wurtzite Ga<sub>0.67</sub>Sc<sub>0.33</sub>N(0001) sandwiched between short-circuited Hf(0001) electrodes, 8 cation planes thick, ordered alloy with zigzag chains of the rarer cation, hcp Hf strained to fit the film, single domain by RPBE on r2SCAN+rVV10 geometries (remark: the same calculation in HSE06 missed its lab check; an interface reacted; rough, as the potential in the film isn't linear) -> electron barrier (interface that the polarization points away from) 0.75 eV, electron barrier (interface that the polarization points toward) 1.14 eV, hole barrier (interface that the polarization points away from) 2.37 eV, hole barrier (interface that the polarization points toward) 1.98 eV
wurtzite aluminum nitride, substitutional Ga impurity at the Al site next to a N interstitial, charge -3, C1 but nearly Cs symmetry, atom: the defect's N, with 5 Al as neighbours by r²SCAN -> single-atom (Einstein) wavenumber (stiffest axis, with all other atoms held) 805 cm-1, single-atom (Einstein) wavenumber (middle axis, with all other atoms held) 616 cm-1, single-atom (Einstein) wavenumber (softest axis, with all other atoms held) 588 cm-1
ordered Hf<sub>0.5</sub>Zr<sub>0.5</sub>O<sub>2</sub> in Pc, monoclinic, substitutional Ti impurity at the Hf site next to H in an interstitial position, polar orthorhombic phase, Hf and Zr in alternate (001) planes, charge +1 by r²SCAN -> Bader charge of O (one atom 4.8 Å from the defect's centre) -1.34 e
InGaZnO4 in P2/m, Al on Ga's site next to interstitial O, with its cations ordered, net spin 1 μB at charge -1 and 0 μB at charge -2, in a metastable form at charge -2 by r²SCAN (remark: one charge is never the lowest (negative U); the pair isn't bound at some charges; this method missed its lab check) -> transition level above valence band (-1/-2) 1.53 eV, transition level below conduction band (-1/-2) 0.27 eV
GaAs (F-43m) with Hf on 6.25% of the Ga sites (1.4×10²¹ cm⁻³), periodic array of neutral dopants, at the undoped r2SCAN lattice, no spin-orbit coupling by LAK on r2SCAN geometries (remark: not checked against measurements; one dopant per cell can't show mixed charge states) -> number of free carriers per dopant in the host's bands 0.00
monoclinic zirconium dioxide, substitutional N impurity at the O site next to a substitutional Y impurity at the Zr site, charge +3, at a 3-fold site of O, C1 symmetry, atom: the defect's N, with 2 O and 2 Zr as neighbours by r²SCAN -> on-site force constant (stiffest axis, with all other atoms held) 43.1 eV/Å², on-site force constant (middle axis, with all other atoms held) 29.2 eV/Å², on-site force constant (softest axis, with all other atoms held) 4.81 eV/Å²
In-Ga-O in the amorphous phase (In:Ga at. ratio 1:5), O atom (bonded to 1 In and 2 Ga; 3.92 Å from the defect) at an O vacancy (charge 0; the missing O was bonded to 3 Ga; nearest metals Ga at 1.9 Å, Ga at 2.2 Å, Ga at 2.4 Å, Ga at 2.6 Å and Ga at 3.9 Å) by HSE06 on r2SCAN geometries (remark: such values missed their lab check; a learned potential made the glass) -> quadrupole coupling C_Q of ¹⁷O 6.27 MHz
ruthenium metal (Ru) in P6<sub>3</sub>/mmc, hexagonal, interstitial H paired with Si substituting for Ru, 96-site supercell, 4.46 Å apart, sharing 1 host neighbour, H beside 6 Ru by r²SCAN -> shortest H-Ru distance 1.92 Å
reaction Rh(EtCp)(cod)* → Rh(cyclo[CH2CH2CHCHCH2CHCHCH])(EtCp)* + H* on Rh(211) precovered with 7.9 NH per nm², 1.78 nm² cell, cod: 1,5-cyclooctadiene by r2SCAN+rVV10//rev-vdW-DF2 (remark: the same calculation in rev-vdW-DF2 missed its lab check on clean surfaces' barriers; the slab's lower magnetic state isn't used) -> activation barrier from the adsorbed reactant 0.95 eV
CuInP2S6-type monolayer of AgLaP2Se6, dipole-down state, relaxation started from a polar geometry by DFT-LDA (remark: the same calculation in r2SCAN+rVV10 missed its lab check) -> height of the mobile cation above the layer's middle 0.808 Å
one Ar atom on free-standing monolayer 1H-MoS2 with a vacancy of one Mo and three of its S neighbours (cut from the upper face), in its well within the opening by HSE06-D3(BJ) on r2SCAN+rVV10 geometries (remark: the defect has reconstructed, with an atom moved to another site) -> calculated gap between the filled and empty levels at Γ (in a periodic sheet of 77 atoms) 1.44 eV
bilayer of GaSe-type Ga2SSe (Se-Ga-Ga-S from the bottom) on PtSe2 in AbC BaaB stacking, sites lettered from the bottom, anions in capitals, strained to a common lattice by optB86b-vdW (remark: not checked against measurements; sensitive to the choice of valence shells) -> energy relative to AbC AccA stacking -2.68 meV per unit cell, interlayer spacing between the facing atomic planes 3.090 Å
gas-phase ion-pair formation e⁻ + B(iPr)3 → B(iPr)2⁺ + iPr⁻ + e⁻ by ωB97M-V//ωB97X-D3(BJ) (remark: not checked against measurements) -> thermochemical threshold energy at 0 K 10.01 eV
α-Al2O3 in R-3c, C on Al's site next to La on Al's site, charge 0, spin 1/2, about C1 symmetry, nucleus: Al with 6 O at 1.76 to 2.05 Å, 2.44 Å from the atom with the most spin by HSE (remark: the isotropic part lacks core polarization) -> isotropic ²⁷Al hyperfine coupling a 13.5 MHz, axial ²⁷Al hyperfine coupling b (A∥ = a + 2b) 1.18 MHz
Aurivillius-phase SrBi2Ta2O9 in Cmc21, interstitial Mn by HSE (remark: a lower state may be missing; less sure for a partly filled d or f shell; a charge may not be stable; the host's gap is unsure; this method missed its lab check) -> transition level above valence band (+3/+2) 2.88 eV, transition level below conduction band (+3/+2) 0.88 eV, transition level above valence band (+2/+1) 3.02 eV, transition level below conduction band (+2/+1) 0.73 eV
diamond cubic silicon, Si interstitial, net spin 0 μB at charge 0 and 1 μB at charge -1 by r2SCAN + one-dimensional multiphonon theory with HSE06 coupling (remark: one charge would lose its carrier to a band; such values missed their lab check badly, and real capture can be far faster) -> direct multiphonon capture cross-section at 300 K (electron capture at charge 0) 1.6e-15 cm²
V_Si + 4 H near the Si<sub>4</sub>O<sub>5</sub>N<sub>2</sub>/Si(001) interface, 1.0 Å into the Si from interface 1 by HISS (remark: one site in one model; the defect moves or rebonds away from this site; not checked against measurements) -> binding energy (positive if bound) relative to 4 free H atoms (charge +1 before and after) 10.77 eV
bare (100)-oriented copper surface, adsorbed product of the step Ti(NMe2)4 → Ti(NMe2)3* + NMe2*, coverage 0.99 per nm² by r2SCAN on r2SCAN+rVV10 geometries (remark: the product may have lower forms) -> work function with the adsorbate 3.13 eV
oxygen-vacancy–hydrogen complex near the interface of Al<sub>2</sub>O<sub>3</sub>-capped GaN(0001), 4.8 Å into the amorphous Al2O3 from interface 1, the Ga face, (0001), of GaN against Al2O3 by HISS (remark: one site in one model; includes a wider rearrangement of the stack; the defect moves or rebonds away from this site; a lower structure may be missing; the passivant doesn't stay bonded at the defect; not checked against measurements) -> passivation reaction energy (negative if exothermic) exchanging atoms with H2 molecules (Fermi level at mid-gap of GaN) 0.23 eV
phosphosilicate glass with one P to eight Si (modelled as Si32P4O74), reaction Si-O + CH3OH → Si-OCH3 + H-O of one molecule with one Si-O bond, at one 1.63 Å bond picked for a low transition state, with the attacked Si bonded to 4 O, and the leaving O to 1 P and 1 Si at an angle of 155° to the bond by PBE0-D3(BJ) on r2SCAN+rVV10 geometries (remark: not checked against measurements; the glass is a bond-switching model) -> energy of the molecule beside the bond before it reacts (relative to the free gas and the empty glass) -0.46 eV
reaction CpNi(NO)(g) + CH<sub>3</sub>OH(g) → Ni(CH<sub>3</sub>O)(NO)(g) + C5H6(g) by r2SCAN-D4//ωB97X-D3(BJ) (remark: the same calculation in ωB97M-V missed its lab check on activation energies; the saddle lies below the separated products; spin-contaminated) -> activation enthalpy at 298 K (from separated reactants, singlet path) 98.5 kJ/mol
rearranged form of bare β-Si3N4(0001), after replacing 0.7 N per nm² by 3 Br each, reaction N(surface) + 3 HBr(g) → 3 Br(surface) + NH3(g), 1.50 nm² cell by HSE06//r2SCAN+rVV10 (remark: not checked against measurements; a rebuilt layer, which a real surface needn't reach; its edge-sharing tetrahedra may be unusually reactive) -> mean reaction energy (from zero up to this coverage) -6.01 eV
Ni<sub>2</sub>Al<sub>3</sub> in P-3m1, trigonal, freestanding nanowire (growth direction [10-10], diameter 0.47 nm), 9 atoms per repeat, as Al5Ni4, 300 K, current along the wire by r²SCAN (remark: not checked against measurements; partly reconstructed from the ideal cut; magnetic here, unlike the bulk, perhaps spuriously; functionals differ widely on its moments; its moments gain little, and may vanish with more k-points; very sensitive to the Fermi level) -> ballistic conductance 1.59 G₀, ballistic conductance per cross-sectional area 0.704 ×10¹⁵ S/m², ratio to the bulk's ballistic conductance per area 1.22, ratio to the bulk's conductivity (at the same constant relaxation time) 0.826, share of the ballistic conductance in the majority spin channel 46 %
fluorinated ZnO(10-10) in the wurtzite structure, 11.9×10¹⁴ F/cm², ligand transfer F* + BI3 → I* + BFI2, which hands I to a top Zn atom (originally bonded to 4 F and 1 O), 1.34 nm² cell by rev-vdW-DF2//r2SCAN+rVV10 (remark: r2SCAN+rVV10 missed its lab check on barriers; a higher saddle may lie on the way; the surface is metastable, as it has a lower form) -> activation barrier (from the adsorbed state) 0.16 eV, transition-state energy (relative to the separated reactants) -1.00 eV, reverse barrier (from the adsorbed products) 0.25 eV
A-type lanthana, substitutional Ge impurity at the La site, net spin 1 μB at charge 0 and 0 μB at charge -1, in a metastable form at charge 0 by r²SCAN (remark: one charge is never the lowest (negative U); the host also self-traps holes; from an extrapolated curve; such barriers missed their lab check, and real ones can be far lower) -> classical capture barrier from the configuration-coordinate curves (hole capture at charge -1) 0.11 eV
bixbyite indium(III) oxide in Ia-3, cubic, substitutional Ga impurity at the In site next to a substitutional N impurity at the O site, charge +1, on the In site with 6 O at 2.13 to 2.23 Å, atom: N with 1 O at 1.56 Å, 1 Ga at 1.92 Å and 2 In at 2.36 to 2.38 Å, part of the defect by r²SCAN -> Bader charge of N (ground state) -0.91 e
a shorted capacitor of polar (Pca21) Hf0.5Zr0.5O2 (001) between W(110) electrodes, 8 cation planes thick, ordered alloy, bcc W strained to fit the film, single domain, polarization counted from cubic fluorite, with Sn in place of all the outermost cations at its top interface, polarized toward the top interface, planes counted from the interface that the polarization points away from by r2SCAN+rVV10 (remark: not checked against measurements; an interface reacted) -> mean cation Bader charge in cation plane 7 2.65 e, mean cation Bader charge in cation plane 8 1.28 e
HCOOH* → HCOO* + H* on Mo(321) already carrying 1.2 × 10¹⁴ C<sub>6</sub>H<sub>6</sub>/cm², 1.67 nm² cell by harmonic transition-state theory on RPBE//rev-vdW-DF2 -> log10 of the forward rate constant in s⁻¹ (200 °C) 4.4, log10 of the forward rate constant in s⁻¹ (300 °C) 5.8, log10 of the forward rate constant in s⁻¹ (400 °C) 6.8, log10 of the backward rate constant in s⁻¹ (300 °C, per site at unit coverages) -7.3
BHF adsorbed on the Ir (100) facet by optB88-vdW//rev-vdW-DF2 (remark: the same calculation in rev-vdW-DF2 missed its lab check; some starts fell apart, so it may be short-lived) -> formation energy (against BH3(g), HF(g) and H2(g)) -2.57 eV
cubic gallium(III) arsenide, antisite Ga on the As sublattice next to a substitutional S impurity at the As site, charge +1, Cs symmetry by PBEsol at r2SCAN's lattice (remark: the ground state's spin is unsure) -> mean distance from S to 4 Ga neighbours (for the defect's S, 64-site cell, one k-point) 2.463 Å
Ga-Zn-O in the amorphous phase (Ga:Zn at. ratio 1:1), Zn atom (bonded to 4 O; 3.91 Å from the defect) at interstitial H (charge -1; as H on metal; nearest metals Zn at 1.6 Å, Zn at 1.6 Å, Ga at 2.7 Å, Ga at 3.0 Å and Ga at 3.4 Å) by r²SCAN (remark: not checked against measurements; a learned potential made the glass; usually not the lowest form at this charge; includes a lasting rearrangement of the glass; without the cell's charged background, about 0.2 eV higher per unit of positive charge; with the core hole its sign may differ) -> initial-state Zn 1s binding-energy shift (relative to its element's mean in the defect-free film) -0.38 eV, initial-state Zn 1s binding-energy shift (relative to the same atom without the defect) -0.02 eV
ordered In<sub>0.25</sub>Al<sub>0.75</sub>As in P-43m, cubic, substitutional Pt impurity at the In site, an ordered alloy by HSE -> emission width at 300 K (hole capture at charge -1) 0.28 eV